Task: estimate the BEEF-vdW result for Au3Cu2 (space group P-3m1, trigonal) (uniaxial ε_[11-20] = +3.6%, ε⊥ = 0) (remark: doubtful).
Answer: strain energy 8.005 meV/atom

Task: estimate the PBEsol result for In3Ga3P5As (space group P3m1, trigonal) ([1-100] axis strained uniaxially by -2%).
Answer: volume 23 A^3/atom

Task: estimate the HLE17 result for MgCdZn4Se6 (space group P3m1, trigonal).
Answer: direction-averaged hole mass mh (harmonic mean) 0.619 m₀

Task: estimate the r2SCAN result for TlVF8 (space group Amm2, orthorhombic) ([001] axis strained uniaxially by +2%).
Answer: effective mass of electrons 0.55 m₀